First-principles data

| Compound | Symmetry | Functional | Average Bader volume of C [Å^3] | Average Bader volume of H [Å^3] | Average Bader volume of S [Å^3] |
|---|---|---|---|---|---|
| C14H12S6 | C2/c | r2SCAN+rVV10 | 10.0 | 6.8 | 25.6 |